{"formula": "V3SeBr7", "sg": "Cm", "xc": "r2SCAN+U+rVV10", "magnetisation [T]": 0.24}